Within PET-OMAD-S (machine-learned potential), orthorhombic AuCu₂Sn (space group Cmcm) is found to have a wavenumber of the lowest-lying optical phonon at the Brillouin zone centre (negative if imaginary) of 55.79 cm-1.
Within PBEsol, the Se_Cl defect in a sheet of ZrNCl (1 in 8) (remark: doubtful: the moment doesn't fit the electron count, so bands are partly filled on this k-mesh) is found to have a cell spin magnetic moment of 0.778 μB and a largest atomic spin magnetic moment of 0.456 μB.
Within HSE06, monoclinic TaVO₅ (space group P2₁/m) is found to have a theoretical bandgap of 3.26 eV.
The neutral Va_Ga defect in GaP (32-atom cell) was studied in PBE+D3 (remark: doubtful: the moment doesn't fit the electron count, so bands are partly filled on this k-mesh), where its theoretical largest gap near EF equals 1.244 eV and its theoretical occupied-unoccupied gap equals 0.000 eV. In experiments on undoped GaP (zinc blende, F-43m), the band gap is 2.26 eV (indirect).
The As_Te defect in hexagonal WZrS₂Te₂ (space group P-6m2) (1 in 8) was studied in rVV10, where its unit cell dimension a equals 3.587 angstrom, its c equals 12.99 angstrom, its mean dopant–neighbour distance over the 3 closest atoms equals 2.561 angstrom and its change in cell volume per atom equals -1.558 %.
Within PBE, the (010) surface of BiSeI (space group Pnma) (4.2 Å film) is found to have a surface energy of 0.15 J m⁻².
The Si_Sb defect in trigonal SbI₃ (under -0.5% of biaxial strain in the (0001) plane, 1 in 8) was studied in PET-OMat-S+D3(BJ) (machine-learned potential), where its substitution energy E_sub equals 0.93 eV.
orthorhombic Mo₂WVS₈ (space group Pmm2) was studied in PBE (remark: doubtful: it includes the strain energy of another functional's geometry), where its formation energy equals -0.89 eV/atom.
tetragonal YPd₂Sb₂ (space group P4/nmm) was studied in PET-MAD-S 1.6 (machine-learned potential), where its V/N equals 22.1 Å³/atom.
The neutral Liᵢ defect in monoclinic InGa₂AlO₆ (space group Cm) (30-atom cell) was studied in PBE, where its max. displacement of host atoms equals 0.166 angstrom.
A sheet of Al2SeS was studied in PBEsol, where its valence band maximum below the vacuum level equals 6.01 eV.
Within PBE, scheelite-type PbMoO₄ is found to have a theoretical lowest direct bandgap of 2.780 eV.